one-shot HSE06 on r2SCAN+rVV10 orbitals and geometries predicts that an isolated slab with 8 metal-atom layers built from bulk P42/nmc Hf0.5Zr0.5O2 in the (112) orientation (-1.5% equibiaxial strain, adsorbate-free, plane-by-plane Hf/Zr alternation, hkl relative to a 3.6 × 3.6 × 5.2 Å cell) (remark: not checked against measurements; the k-mesh can miss a band edge) has a mean electron affinity χ of the two faces, referenced to the bulk conduction band minimum of 1.96 eV.
one-shot HSE06 on r2SCAN+rVV10 orbitals and geometries predicts that an isolated slab with 8 metal-atom layers built from bulk P42/nmc HfO2 in the (100) orientation (indices w.r.t. 3.6×3.6×5.2 Å cell, 2×1 in-plane repeat, clean) (remark: not checked against measurements; it may have no barrier to the lower form; only metastable; the k-mesh can miss a band edge) has an electron affinity from the bulk band edge for the surface with the higher vacuum level of 3.11 eV and an electron affinity E_vac − EC (bulk EC, lower of the two faces' vacuum levels) of 1.51 eV.
one-shot HSE06 on r2SCAN+rVV10 orbitals and geometries predicts that a free-standing ZrO2 slab (parent phase: antipolar orthorhombic Pbca, orientation: (211), cation layers: 5) (indexed in a 10.1 × 5.3 × 5.1 Å basis, double-sided HF adsorption, 3 per side per 91 Å² cell) (remark: not checked against measurements; sensitive to the arrangement of H; the k-mesh can miss a band edge) has a mean electron affinity χ of the two faces, referenced to the bulk conduction band minimum of 2.37 eV.
one-shot HSE06 on r2SCAN+rVV10 orbitals and geometries gives a freestanding TiO2 thin film with (110) surfaces and 4 cation layers derived from the orthorhombic α-PbO2-type structure (Pbcn) (indexed in a 4.5 × 5.5 × 4.9 Å basis, double-sided HF adsorption, 2 per side per 35 Å² cell) (remark: not checked against measurements; sensitive to the arrangement of H; one-shot gaps come out too wide in this compound; the k-mesh can miss a band edge) a mean electron affinity χ of the two faces, referenced to the bulk conduction band minimum of 4.17 eV.
one-shot HSE06 on r2SCAN+rVV10 orbitals and geometries predicts that a free-standing (-111) film of 6 cation layers cut from monoclinic (P21/c) HfO2 (bare, doped with 2 Gd for Hf and 1 O vacancy per 44 Å² cell, dopants in the second cation layer) (remark: not checked against measurements; includes a move of the O vacancy to the surface; the k-mesh can miss a band edge; 4f levels left out) has an electron affinity Eea of the film face nearer the dopant atoms of 1.76 eV.
one-shot HSE06 on r2SCAN+rVV10 orbitals and geometries predicts that a free-standing rutile (P42/mnm) TiO2(110) slab with 6 cation layers (Ta,N co-doped 2×1 cell, 1 Ta on Ti and 1 N on O per 38 Å² cell, bare, dopants in the middle layers) (remark: not checked against measurements; one-shot gaps come out too wide in this compound; the k-mesh can miss a band edge) has an electron affinity Eea of the termination with the higher vacuum energy of 4.46 eV, an electron affinity (E_vac − EC), lower-E_vac surface of 4.33 eV and a calculated band-gap energy (counting any surface states) of 3.54 eV.
r2SCAN+rVV10 predicts that an isolated ZnO(0001) slab of 6 cation planes built from the P6_3mc wurtzite phase ((2×2) cell, NH2⁻(ads) on the (+) face, H⁺(ads) on the (−) face, 4 of each per 36 Å²) (remark: not checked against measurements; some molecules are loosely bound and turn easily; sensitive to the arrangement of H; the k-mesh can miss a band edge) has an E_vac − E_CBM(bulk) at the positive polar face of 2.91 eV and an electron affinity (EA) based on the bulk conduction band edge, on the face with negative polarisation charge of 3.03 eV.
one-shot HSE06 on r2SCAN+rVV10 orbitals and geometries gives a suspended 6-cation-layer-thick TiO2 membrane cut parallel to the (101) plane of anatase (I41/amd) (2 × 1 lateral supercell, no passivation, La_Ti ×1 and F_O ×1 per 39 Å² cell, dopants in the second cation plane) (remark: not checked against measurements; one-shot gaps come out too wide in this compound; the k-mesh can miss a band edge) an electron affinity Eea of the film face nearer the dopant atoms of 3.61 eV, an electron affinity (EA) at the face farther from the dopants of 4.26 eV and a calculated band-gap energy (counting any surface states) of 4.10 eV.
one-shot HSE06 on r2SCAN+rVV10 orbitals and geometries gives a free-standing rutile (P42/mnm) GeO2(100) slab with 6 cation layers (2×2 slab model with a 51 Å² cross section, 5 H2O added to each of its two faces) (remark: not checked against measurements; some molecules are loosely bound and turn easily; sensitive to the arrangement of H; the k-mesh can miss a band edge) a mean electron affinity χ of the two faces, referenced to the bulk conduction band minimum of 3.77 eV.